tetragonal MoCu4Si3 (P4/mmm)
functional: G₀W₀@r²SCAN
G0W0 quasiparticle lifetime of electrons 2 eV above the Fermi level: 7.8 fs
inelastic mean free path (IMFP) of 2 eV electrons from G₀W₀: 4.6 nm
inelastic mean free path (IMFP) of 5 eV electrons from G₀W₀: 1.9 nm
G0W0 hole lifetime at 2 eV: 8.1 fs
G0W0 hole inelastic mean free path at 2 eV: 3.6 nm